Calculated properties

Q: What does DD-PBE0 on HSE06 geometries give for Al at the Hf position next to a Cu interstitial defect (Al_Hf–Cu_i) in monoclinic HfO2 [No. 14] (charge -1, spin 1/2, about C1 symmetry, nucleus: Cu with 2 O at 1.92 to 1.95 Å, 1 Al at 2.53 Å and 3 Hf at 2.60 to 2.84 Å, part of the defect and with the most spin) (remark: this charge is never the stable one)?
A: The integrated spin magnetization in the atom's Voronoi volume is 0.255 electrons.

Task: estimate the ωB97M-V/SMD//B3LYP-D4 with no outer waters result for aqueous [Rh(NO3)(H2O)5]²⁺ (octahedral, singlet, ligand bound by 1 O; ligand, in any protonation state: nitrate).
Answer: ε_HOMO -11.250 eV, LUMO energy (may be a diffuse state) -0.684 eV, ΔG_solv (implicit solvent) -1044.9 kJ mol⁻¹ and dipole moment relative to the centre of mass 17.88 D

Task: estimate the RPBE//rev-vdW-DF2 result for the reaction Cu(P(CH3)3)(Cp)* → Cu(P(CH3)3)* + (Cp)* on Al-terminated θ-CuAl2(001) precovered with 15.9 Al per nm² (cell cross-section 1.83 nm^2) (remark: an adsorbed state may be short-lived; the saddle has no imaginary mode on a rigid slab; the saddle is mainly another motion than the bond's breaking).
Answer: activation barrier relative to the adsorbed reactant 0.15 eV

Task: estimate the DFT-r2SCAN result for an O atom (bonded to 3 Ga; 2.52 Å from the defect) at interstitial H (charge -1; as a hydroxyl; nearest metals Ga at 2.4 Å, Ga at 2.5 Å, Ga at 2.7 Å, Ga at 2.8 Å and In at 3.2 Å) in amorphous In-Ga-O with In:Ga = 1:2 (remark: such values missed their lab check; a learned potential made the glass; it may ionize in a larger cell; metals trap two of the electrons, and in HSE06 such forms are almost never as stable as charge +1; the sign means little, as η is near 1).
Answer: ¹⁷O C_Q -4.50 MHz and EFG asymmetry parameter η 0.98

Q: What does DFT-r2SCAN give for the Ru_Mo–Ru_Mo defect pair in cubic Mo [No. 229] (supercell of 108 sites, pair distance 2.95 Å, ideal sites 3.15 Å apart, 4 shared host neighbours) (remark: this method missed its lab check on indium's pairs in Cu and Ag)?
A: The E_bind (> 0 attractive, < 0 repulsive) is 0.086 eV.

Task: estimate the rev-vdW-DF2 result for MoO2Cl2* dissociation into MoOCl2* and O* on Si-terminated Mo3Si(110) with 14.8 preadsorbed H atoms per nm² (cell cross-section 1.35 nm^2) (remark: this method missed its lab check on clean surfaces' barriers; the layer rearranges into a higher form than its reference, and a lower one may exist; an adsorbed state may be short-lived; a lower path, on which other bonds change too, may exist).
Answer: activation barrier relative to the adsorbed reactant 0.95 eV

Q: What does rev-vdW-DF2 give for an ordered monolayer of the sulfonic acid C18H38O3S (R-SO3H → RSO3* + ½ H2, R = octadecyl) on pristine (110) face of RuAl (surface density 3.99 molecules per nm², 1 in each cell) (remark: this kind of calculation missed its lab check; r2SCAN+rVV10's magnetism here may be an artefact)?
A: The SAM thickness (uncoated surface's top atom to molecules' top atom, H atoms excluded) is 19.1 Å.

Q: What does ωB97M-V/SMD//B3LYP-D4 give for TS-1 of Si-Si bond breaking by the OH⁻ anion in the silicon model cluster SiH2(SiH3)-SiH3 in aqueous solution (no further explicit waters, etchant at 1 mol/L, associative path; at this point: Si-O forms)?
A: The Si-Si WBO (bond to leaving group) is 1, the IAO charge on the central Si atom is 0.21 e, the q_IAO(leaving Si) is 0.40 e and the Wiberg index for the partially formed Si-O bond is 0.04.

Task: estimate the detailed balance with unit sticking on rev-vdW-DF2 result for the N,N'-dimethylacetamidinate complex Al(Me-amd)Cl2 adsorbed on the Al-terminated (100) surface of NiAl (Me-amd: N,N'-dimethylacetamidinate) (remark: this method missed its lab check on binding energies).
Answer: log10(kd/s⁻¹) for desorption at 200 °C -15.3, log10(kd/s⁻¹) for desorption at 300 °C -8.8 and log10(kd/s⁻¹) for desorption at 400 °C -4.3

Q: What does DFT-r2SCAN give for a Ga atom (bonded to 6 O; 3.94 Å from the defect) at interstitial H (charge -1; as H on metal; nearest metals In at 1.9 Å, In at 1.9 Å, Ga at 2.6 Å, In at 3.2 Å and Ga at 3.3 Å) in amorphous In-Ga-O with In:Ga = 2:1 (remark: such values missed their lab check; a learned potential made the glass; usually not the lowest form at this charge; includes a lasting rearrangement of the glass)?
A: The quadrupole interaction constant C_Q of the ⁷¹Ga nucleus is -12.8 MHz and the EFG asymmetry parameter η is 0.78.

Q: What does PBEsol on HSE06 geometries give for Ca at the Ga position (Ca_Ga) in wurtzite GaN [No. 186] (charge 0, spin 1/2, about Cs symmetry, nucleus: Ga with 4 N at 1.94 to 1.96 Å, 3.4 Å from the atom with the most spin, mean of 2 alike) (remark: the sign means little, as η is near 1)?
A: The ⁶⁹Ga quadrupole coupling constant is -4.06 MHz.

Q: What does r²SCAN on r²SCAN+rVV10 geometries give for an N atom (bonded to 3 C and Al) of intact adsorbed AlH3(NMe3) on bare Ru(0001) (coverage 0.99 per nm²) (remark: the hole is probably overscreened in this small cell)?
A: The atoms-in-molecules (AIM) charge on N with the core vacancy present and its charge counted is -1.21 e and the Bader electrons gained by the adsorbate upon core-hole creation (overestimates the charge transfer) is 0.47.

Q: What does binary-encounter-Bethe (BEB) theory on G0W0 levels//ωB97X-D3(BJ) give for gaseous AsH2Br (name: bromoarsine) (remark: not checked against measurements)?
A: The total EI cross section (70 eV) is 9.29 Å², the total EI cross section (100 eV) is 8.56 Å², the total EI cross section (200 eV) is 6.27 Å², the total EI cross section (500 eV) is 3.45 Å² and the total EI cross section (1000 eV) is 2.03 Å².

Task: estimate the r²SCAN+rVV10 result for the band of the Si-N stretch of NH2 bonded to Si (one mode per cell) at the reacting site after the step N-H* + SiH3(NiPr2) → N-SiH3* + HNiPr2 on β-Si3N4(0001) (NH2: 6.0 nm⁻², NH: 6.0 nm⁻²) (supercell cross-section 1.5 nm²) (remark: such values missed their lab check in r2SCAN+rVV10; the product may have lower forms).
Answer: harmonic vibrational frequency 840 cm⁻¹ and vibrational wavenumber in the harmonic approximation with hydrogen exchanged for deuterium 797 cm⁻¹

Q: What does DFT-PBEsol give for the band of the antisymmetric Si-H stretch of SiH3 bonded to Si (4 modes per cell) at the reacting site after the step Si2H6(g) → SiH3* + SiH3* (at two neighbouring top atoms (bare Si and bare Si)) on Si(111) slab with H atoms on the remaining surface sites (supercell cross-section 1.2 nm²) (remark: not checked against measurements; the product may have lower forms)?
A: The out-of-plane IR intensity per cell is 0.6 km/mol.

Q: What does DFT-HSE06 give for H interstitial in the interfacial region of amorphous SiO2 on the (-201) surface of β-Ga2O3 (site in a-SiO2 at 1.6 Å from interface no. 2, bound to 1 O in the +1 state and to 1 Ga in the -1 state) (remark: one site in one model; its depth differs with its charge; this method missed its lab check; includes rebonding)?
A: The ΔQ between the relaxed geometries of charge states +1 and -1 is 7.9 amu^½ Å.

Task: estimate the RPBE on rescaled r²SCAN geometries result for the Ta-F complex formed by replacing two Cu atoms with one Ta and one F in cubic Cu [No. 225] (supercell of 108 sites, pair distance 2.01 Å, ideal sites 2.53 Å apart, 4 shared host neighbours) (remark: the same calculation in r2SCAN missed its lab check on indium's pairs in Cu and Ag; the interaction reaches far, so further shells and periodic images may matter).
Answer: E_bind (> 0 attractive, < 0 repulsive) 0.579 eV

Q: What does HISS give for an O interstitial near the SiO2/GaN(1-100) interface (0.6 Å into the amorphous SiO2 from interface 1, bonded to 2 Si at charge 0) (remark: one site in one model; shallow levels aren't counted; the defect moves or rebonds away from this site)?
A: The charge state with the lowest formation energy at every Fermi level in the GaN gap is 0.00 e.

Task: estimate the LAK ΔSCF on r²SCAN geometries result for a Zr atom (bonded to 6 O at 2.08 to 2.25 Å and 1 N at 2.72 Å; 1.9 Å from the defect's centre; 2.7 Å into the amorphous ZrO2 from the electrode's outer plane) at an O vacancy (2.0 Å into the amorphous ZrO2 from the electrode's outer plane) in a stack of amorphous ZrO2 sandwiched between TiN(001) electrodes with 5.2 additional O atoms/nm² (remark: atoms' shifts narrowly missed their lab check; one small model of the interface; includes a wider rearrangement of the stack; atoms move off their sites; the defect has rebonded away from its first site; a final state screened by an electron from the metal, up to 1 eV under the poorly screened one; without the defect, a final state screened by an electron from the metal, up to 1 eV under the poorly screened one).
Answer: Zr 3d binding energy shift with respect to the same atom without the defect 0.05 eV

Task: estimate the r²SCAN ΔSCF on HSE06 geometries result for an O atom (bonded to 2 Si at 1.65 to 1.72 Å and 1 Hf at 2.40 Å; 3.5 Å from the defect's centre; 1.5 Å into the amorphous SiO2 from the interface) at interstitial H (charge +1; 0.9 Å into the amorphous SiO2 from the interface) in a stack of a-HfO2 on a-SiO2 (remark: atoms' shifts narrowly missed their lab check; one small model of the interface).
Answer: O 1s binding energy shift with respect to the same atom without the defect 0.63 eV

Task: estimate the ωB97M-V//ωB97X-D3(BJ) result for the reactant complex of the gas-phase protolysis Nb((CH3)3CN)(N(CH3)2)3 + CH3CH(CH3)OH → Nb(CH3CH(CH3)O)((CH3)3CN)(N(CH3)2)2 + HN(CH3)2 (singlet state) (remark: not checked against measurements).
Answer: relative enthalpy ΔH at 298 K (isolated reactants taken as zero) -35.5 kJ mol⁻¹

Task: estimate the transition-state theory on RPBE with r²SCAN+rVV10's prefactor result for a single Zr atom adsorbed at an A-type, square-microfaceted step of Re(0001) (remark: the same calculation in r2SCAN+rVV10 missed its lab check on barriers; the prefactor is assumed, and may be tenfold off).
Answer: kex,down per path (T = 25 °C) 0.088 s⁻¹, kex,down per path (T = 100 °C) 43 s⁻¹, kex,down per path (T = 250 °C) 49000 s⁻¹ and kex,down per path (T = 400 °C) 2.4e+06 s⁻¹

Q: What does transition-state theory with Eckart tunneling on PW6B95-D3(BJ)//ωB97X-D3(BJ) give for the gas-phase oxidative addition NbCp(CO)3 + CH4 → NbH(CH3)Cp(CO)3 (remark: the same calculation in ωB97M-V missed its lab check on rates; part of the path wasn't followed, so the barrier may be higher; may be far slower at low pressure)?
A: The log10(k∞/cm³ molecule⁻¹ s⁻¹) at 100 °C is -22.5, the log10(k∞/cm³ molecule⁻¹ s⁻¹) at 200 °C is -20.5, the log10(k∞/cm³ molecule⁻¹ s⁻¹) at 300 °C is -19.1 and the log10(k∞/cm³ molecule⁻¹ s⁻¹) at 400 °C is -18.1.

Q: What does r²SCAN+rVV10 with HSE06 band edges give for Ta at the Al position (Ta_Al) in cubic ordered AlSb0.75As0.25 [No. 215] (atomically ordered alloy)?
A: The lowest stable charge state is 0.00 e.

Q: What does ωB97M-V//ωB97X-D3(BJ) give for the reactant complex of the gas-phase abstraction Al(CH3CH(CH3)O)(CH3)2 + H → Al(CH3C(CH3)O)(CH3)2 + H2 (spin doublet) (remark: not checked against measurements)?
A: The relative enthalpy ΔH at 298 K (isolated reactants taken as zero) is -28.6 kJ mol⁻¹.

Q: What does r²SCAN ΔSCF on r²SCAN+rVV10 geometries give for a Cl atom (bonded to Al, and to Si of the surface) of intact adsorbed AlMe2Cl on bare Si0.5Ge0.5(100), with buckled dimers (p(2×2)) (coverage 0.82 per nm²) (remark: its lab check passed, but had no case like this; one random arrangement of the alloy; at best metastable, as a reacted form is lower)?
A: The Cl 2p3/2 binding energy (referenced to the vacuum level of the adsorbate-free surface, calibrated to one measured line) is 204.48 eV.

Q: What does LAK on r²SCAN geometries give for an O atom (bonded to 1 In and 3 Zn; 3.53 Å from the defect) (the lower in coupling of 2 such) at an O vacancy holding one H (charge +1; as H on metal; the missing O was bonded to 4 Zn; nearest metals Zn at 1.9 Å, Zn at 1.9 Å, Zn at 2.4 Å, Zn at 3.1 Å and Zn at 3.2 Å) in amorphous In-Zn-O with In:Zn = 1:2 (remark: such values missed their lab check; a learned potential made the glass)?
A: The ¹⁷O C_Q is -1.37 MHz.

Q: What does LAK with a full core hole on r²SCAN geometries give for an O atom (neighbours Zn at 1.83 Å (which has 4 O), Zn at 1.86 Å (4 O), Zn at 1.91 Å (4 O); 2.74 Å from the defect) at an O vacancy (charge +2; the missing O was bonded to 1 Ga and 2 Zn; nearest metals Ga at 2.4 Å, Zn at 2.7 Å, Zn at 2.7 Å, Zn at 2.7 Å and Zn at 2.8 Å) in amorphous Ga-Zn-O with Ga:Zn = 1:5 (remark: such values missed their lab check; a learned potential made the glass)?
A: The E_onset(with defect) − E_onset(without defect) for the same atom's O K-edge absorption is -0.28 eV and the O K-edge XAS centroid shift vs. the same atom in the defect-free structure is 0.14 eV.

Task: estimate the r²SCAN with semicore states result for a Zn atom (bonded to 5 O at 1.92 to 2.33 Å) in amorphous Ga-Zn-O with Ga:Zn = 2:1 (melt-quench model no. 7, without defects) (remark: such values missed their lab check; a learned potential made the glass).
Answer: zinc-67 quadrupolar coupling C_Q 27.7 MHz

Q: What does PBEsol on HSE06 geometries give for Al at the Si position next to P at the Si position (Al_Si–P_Si) in orthorhombic Si2N2O [No. 36] (charge -1, spin 1/2, about C1 symmetry, nucleus: P with 1 O at 1.61 Å and 3 N at 1.71 to 1.89 Å, part of the defect and with the most spin) (remark: this charge is never the stable one; the isotropic part lacks core polarization; in a test radical the isotropic part was over 25% off the all-electron value)?
A: The A_iso(³¹P) is 2730 MHz and the ³¹P anisotropic hyperfine coupling constant b (A∥ = a + 2b) is 101 MHz.

Q: What does DFT-r2SCAN give for a Ga atom (bonded to 5 O; to 4 O without the defect; 3.80 Å from the defect) at interstitial H (charge -1; as H on metal; nearest metals Zn at 1.8 Å, In at 1.9 Å, Ga at 2.9 Å, Zn at 2.9 Å and In at 3.1 Å) in a-In–Ga–Zn–O with cation ratio In:Ga:Zn = 1:4:1 (remark: not checked against measurements; a learned potential made the glass; usually not the lowest form at this charge; without the cell's charged background, about 0.2 eV higher per unit of positive charge; with the core hole its sign may differ)?
A: The Ga 1s XPS binding energy shift (initial-state approximation) referenced to the mean of all Ga sites in the defect-free film is -0.41 eV and the Ga 1s BE shift (initial state only, same atom, defective minus pristine) is -0.30 eV.

Q: What does ωB97M-V/SMD//B3LYP-D4 give for the transition state in the aqueous cleavage of the Si-Si bond of Si(SiH3)F2-SiH3 (a cluster model of silicon) by water (1 further explicit water, in pure water, direct path with no adduct; at this point: Si-O forms, Si-Si breaks and H transfer)?
A: The Si-Si WBO (bond to leaving group) is 0.16, the IAO charge on the central Si atom is 1.58 e, the q_IAO(leaving Si) is -0.25 e and the Wiberg index for the partially formed Si-O bond is 0.69.